Computed values

[r2SCAN] GeO6Sr2Ti (Fm-3m, no. 225): computed Kane energy EP of the lowest direct interband transition = 0.00 eV
[r2SCAN+rVV10, from the optical spectrum] Hf3N2S (P6_3/mmc, no. 194): Drude plasma energy ħω_p = 3.36 eV